Computed values

According to DFT-PBEsol, AlBNAs (space group R3m) (+2.4% biaxial strain in the (10-10) plane) has an E_strain of 15.25 meV atom⁻¹ and a direction-averaged in-plane stress σip (positive for tension) of 7.939 GPa.
According to PET-OMat-S (machine-learned potential), antifluorite lithium selenide ((111) in-plane biaxial strain of -1%) has an E_strain of 0.941 meV atom⁻¹ and a direction-averaged in-plane stress σip (positive for tension) of -0.851 GPa.
At the PET-OMat-S (machine-learned potential) level, nickeline (nickel arsenide) (space group P63/mmc, No. 194) ((11-20) in-plane biaxial strain of +2%) shows an E_strain of 5.490 meV atom⁻¹ and a direction-averaged in-plane stress σip (positive for tension) of 2.925 GPa.
At the SevenNet-l3i5 (machine-learned potential) level, cubic hafnium platinum silicide HfPtSi (space group F-43m, No. 216) (+1.5% biaxial strain parallel to (111), zero out-of-plane strain) shows an E_strain of 8.294 meV atom⁻¹ and a direction-averaged in-plane stress σip (positive for tension) of 4.564 GPa.